Computed values

L12 YPd3 (Pm-3m) by r2SCAN -> shear modulus of elasticity 58 GPa, elastic modulus (E) 153 GPa
TiHgNa<sub>2</sub>O<sub>4</sub> (P2/c, no. 13) by r2SCAN -> shear modulus of elasticity 45 GPa, elastic modulus (E) 113 GPa
Ti<sub>3</sub>LiN<sub>4</sub> (R-3m, no. 166) by r2SCAN -> shear modulus of elasticity 130 GPa, elastic modulus (E) 318 GPa
NiRb<sub>2</sub>F<sub>5</sub> (P4/mmm, no. 123) by r2SCAN+U -> shear modulus of elasticity 16 GPa, elastic modulus (E) 41 GPa
Ag<sub>5</sub>Pd<sub>4</sub>Pr (P4/mmm, no. 123) by r2SCAN -> shear modulus of elasticity 39 GPa, elastic modulus (E) 106 GPa
Co<sub>4</sub>GdB<sub>4</sub> (P4<sub>2</sub>/nmc, no. 137) by r2SCAN -> shear modulus of elasticity 113.2 GPa, elastic modulus (E) 293 GPa
V<sub>2</sub>ZnO<sub>6</sub> (C2, no. 5) by r2SCAN+rVV10 -> shear modulus of elasticity 9.6 GPa, elastic modulus (E) 23.6 GPa
HgHfB<sub>2</sub>O<sub>6</sub> (R-3, no. 148) by r2SCAN -> shear modulus of elasticity 38 GPa, elastic modulus (E) 106 GPa
SrPtH4 (Immm) by r2SCAN -> shear modulus of elasticity 19.6 GPa, elastic modulus (E) 51 GPa
Ni<sub>4</sub>YB<sub>4</sub> (P4<sub>2</sub>/n, no. 86) by r2SCAN -> shear modulus of elasticity 79 GPa, elastic modulus (E) 210 GPa
ZnRa<sub>2</sub>N<sub>2</sub> (I4/mmm, no. 139) by r2SCAN+rVV10 -> shear modulus of elasticity 22 GPa, elastic modulus (E) 59 GPa
SnLiBr<sub>3</sub> (R3c, no. 161) by r2SCAN+rVV10 -> shear modulus of elasticity 5.7 GPa, elastic modulus (E) 15.4 GPa
MnF<sub>3</sub> (C2/c, no. 15) by r2SCAN+U -> shear modulus of elasticity 23 GPa, elastic modulus (E) 54 GPa
KHCO<sub>3</sub> (P1, no. 1) by r2SCAN -> shear modulus of elasticity 11.4 GPa, elastic modulus (E) 29.6 GPa
SnHgSr (P6<sub>3</sub>mc, no. 186) by r2SCAN -> shear modulus of elasticity 23 GPa, elastic modulus (E) 57 GPa
NaI (P6<sub>3</sub>/mmc, no. 194) by r2SCAN -> shear modulus of elasticity 2.8 GPa, elastic modulus (E) 7.7 GPa [experiment: NaI (Fm-3m): shear modulus = 8.4 GPa; NaI (NaCl structure, Fm-3m): Young's modulus = 21.85 GPa (polycrystal, 298 K, Voigt-Reuss-Hill average of single-crystal constants, from single-crystal elastic constants)]
Ga<sub>3</sub>Ni<sub>2</sub>Li (P6/mmm, no. 191) by r2SCAN -> shear modulus of elasticity 47 GPa, elastic modulus (E) 122 GPa
NiBaF<sub>5</sub> (C2/m, no. 12) by r2SCAN+U -> shear modulus of elasticity 29 GPa, elastic modulus (E) 74 GPa
ThTe (Pm-3m, no. 221) by r2SCAN -> shear modulus of elasticity 54.4 GPa, elastic modulus (E) 135 GPa
GaIrLi (P6<sub>3</sub>/mmc, no. 194) by r2SCAN -> shear modulus of elasticity 75 GPa, elastic modulus (E) 194 GPa
body-centered cubic Nb by r2SCAN -> shear modulus of elasticity 24 GPa, elastic modulus (E) 69 GPa [experiment: shear modulus = 37.5 GPa (bcc), Young's modulus = 105 GPa (bcc)]
trigonal ZrLi<sub>2</sub>F<sub>6</sub> by r2SCAN -> shear modulus of elasticity 41 GPa, elastic modulus (E) 103 GPa
Nb4ErC5 (R-3m, rhombohedral) by r2SCAN -> shear modulus of elasticity 193 GPa, elastic modulus (E) 469 GPa
In<sub>4</sub>ScP<sub>5</sub>S<sub>20</sub> (C2, no. 5), no spin by r2SCAN+rVV10 -> shear modulus of elasticity 14 GPa, elastic modulus (E) 35.7 GPa
BaSiF6 (R-3) by r2SCAN+rVV10 -> shear modulus of elasticity 31.7 GPa, elastic modulus (E) 79.5 GPa
CdI<sub>2</sub>O<sub>6</sub> (P3, no. 143) by r2SCAN -> shear modulus of elasticity 16.5 GPa, elastic modulus (E) 41.5 GPa
B2 PdCu (Pm-3m) by r2SCAN -> shear modulus of elasticity 50 GPa, elastic modulus (E) 137 GPa
Ti<sub>3</sub>NaN<sub>4</sub> (Cmmm, no. 65) by r2SCAN -> shear modulus of elasticity 184.5 GPa, elastic modulus (E) 439 GPa
Rb3Ta3O6(BO3)2 (P-62m) by r2SCAN -> shear modulus of elasticity 83 GPa, elastic modulus (E) 214 GPa
CsSbS<sub>2</sub> (Cm, no. 8) by r2SCAN+rVV10 -> shear modulus of elasticity 14.5 GPa, elastic modulus (E) 37 GPa
ordered Mg<sub>0.5</sub>Cd<sub>0.5</sub>CO<sub>3</sub> (P-1, no. 2) by r2SCAN -> shear modulus of elasticity 49 GPa, elastic modulus (E) 128 GPa
BiSb<sub>2</sub>AsO<sub>6</sub> (P2<sub>1</sub>, no. 4) by r2SCAN+rVV10 -> shear modulus of elasticity 27.1 GPa, elastic modulus (E) 64.1 GPa